Ba3La3AsP2Se3 in Cm | DFT-HSE06 | polycrystalline shear modulus in the Voigt-Reuss-Hill approximation: 32.04 GPa | E_Hill: 79.89 GPa | ΔH_mix relative to BaLaPSe (R3m) and BaLaAsSe (R3m): 0.700 meV/atom | polycrystalline Poisson's ratio ν (Hill average): 0.247 | vL (polycrystal): 4.293 km/s | isotropic aggregate VS: 2.490 km/s
Zr3FeCo2Ga3 in P-62m | MACE-MPA-0 (machine-learned potential) | polycrystalline shear modulus in the Voigt-Reuss-Hill approximation: 52.95 GPa | E_Hill: 140.7 GPa | elastic stiffness c11: 212.5 GPa | elastic stiffness c12: 103.0 GPa | elastic stiffness c13: 117.0 GPa | elastic stiffness c33: 150.6 GPa
tetragonal ordered InP0.2As0.8 in I4/mmm | MACE-MPA-0 (machine-learned potential) | polycrystalline shear modulus in the Voigt-Reuss-Hill approximation: 27.90 GPa | E_Hill: 73.33 GPa | elastic stiffness c11: 103.3 GPa | elastic stiffness c12: 61.51 GPa | elastic stiffness c13: 35.94 GPa | elastic stiffness c33: 119.2 GPa
trigonal ordered Ta1.5Nb0.5IrAl3 in P3m1 | PET-OMat-S (machine-learned potential) | polycrystalline shear modulus in the Voigt-Reuss-Hill approximation: 93.91 GPa | E_Hill: 238.2 GPa | ω_max(Γ) of the simulation cell: 520.2 cm⁻¹ | ΔH_mix relative to Ta2IrAl3 (P63/mmc) and Nb2IrAl3 (P63/mmc): 0.518 meV/atom | polycrystalline Poisson's ratio ν (Hill average): 0.268 | vL (polycrystal): 5.312 km/s
Ir2B3 in P63/mmc | PET-OMat-S (machine-learned potential) | polycrystalline shear modulus in the Voigt-Reuss-Hill approximation: 74.49 GPa | E_Hill: 204.9 GPa | elastic stiffness c11: 298.2 GPa | elastic stiffness c12: 210.8 GPa | elastic stiffness c13: 263.0 GPa | elastic stiffness c33: 583.9 GPa
cubic Bi4Au3AgSr4 in P-43m | SevenNet-l3i5 (machine-learned potential) | polycrystalline shear modulus in the Voigt-Reuss-Hill approximation: 4.36 GPa | E_Hill: 12.67 GPa | ω_max(Γ) of the simulation cell: 115.6 cm⁻¹ | ΔH_mix relative to SrAuBi (F-43m) and SrAgBi (F-43m): -7.810 meV/atom | polycrystalline Poisson's ratio ν (Hill average): 0.453 | vL (polycrystal): 2.464 km/s
ZrAl2Si in I4/mmm | PET-OMat-S (machine-learned potential) | polycrystalline shear modulus in the Voigt-Reuss-Hill approximation: 69.48 GPa | E_Hill: 173.1 GPa | elastic stiffness c11: 214.3 GPa | elastic stiffness c12: 104.6 GPa | elastic stiffness c13: 44.94 GPa | elastic stiffness c33: 208.8 GPa
monoclinic Nb7Ta2 in C2/m | PET-OMAD-S (machine-learned potential) | polycrystalline shear modulus in the Voigt-Reuss-Hill approximation: 21.90 GPa | E_Hill: 62.71 GPa | polycrystalline Poisson's ratio ν (Hill average): 0.432 | vL (polycrystal): 4.144 km/s | isotropic aggregate VS: 1.436 km/s | Debye temperature derived from elastic moduli: 186.9 K
orthorhombic SnPdZr in Pnma | MACE-MPA-0 (machine-learned potential) (remark: doubtful: it relaxed to a cell whose proportions differ from the given one's by over 8%) | polycrystalline shear modulus in the Voigt-Reuss-Hill approximation: 58.27 GPa | E_Hill: 152.6 GPa | polycrystalline Poisson's ratio ν (Hill average): 0.309 | vL (polycrystal): 4.809 km/s | isotropic aggregate VS: 2.528 km/s | Debye temperature derived from elastic moduli: 314.3 K
orthorhombic K4Ag2SbBi in Amm2 | PET-OMAD-S (machine-learned potential) | polycrystalline shear modulus in the Voigt-Reuss-Hill approximation: 10.03 GPa | E_Hill: 25.06 GPa | ω_max(Γ) of the simulation cell: 183.2 cm⁻¹ | polycrystalline Poisson's ratio ν (Hill average): 0.249 | vL (polycrystal): 2.636 km/s | isotropic aggregate VS: 1.524 km/s
tetragonal Zn3Zr2 in P4/mbm | MACE-MPA-0 (machine-learned potential) (remark: doubtful: the cell is unstable against strain in DFT) | polycrystalline shear modulus in the Voigt-Reuss-Hill approximation: 42.86 GPa | E_Hill: 111.6 GPa | elastic stiffness c11: 122.4 GPa | elastic stiffness c12: 72.20 GPa | elastic stiffness c13: 78.04 GPa | elastic stiffness c33: 146.4 GPa
ScAsO3 in R3m | DFT-HSE06 | polycrystalline shear modulus in the Voigt-Reuss-Hill approximation: 33.16 GPa | E_Hill: 88.90 GPa | elastic stiffness c11: 188.5 GPa | elastic stiffness c12: 106.8 GPa | elastic stiffness c13: 54.78 GPa | elastic stiffness c33: 98.77 GPa